DFT results

Calculations on the Zn_Al defect in AlSCl (P21/m) (1 in 8) with mTASK yield a net spin magnetization integrated over the cell of 0.998 μB and a max. atomic spin moment ms of 0.404 μB.

Calculations on the neutral V_C defect (site 1 of 3) in Nb6C5N (P-31m) (36-atom cell) with optB88-vdW yield a near-Fermi-level density of states (DOS, window half-width ≈ 0.4 eV) of 0.447 states/eV per atom.

Calculations on the neutral Cu_Ni defect in NiCuAl3 (R3m) (35-atom cell, from the pure elements) with r2SCAN+rVV10 yield a formation energy of 0.60 eV.

Calculations on a sheet of TiS2I2 (P-1) (1 layer) with vdW-DF-C09 yield an ionization energy of 5.74 eV.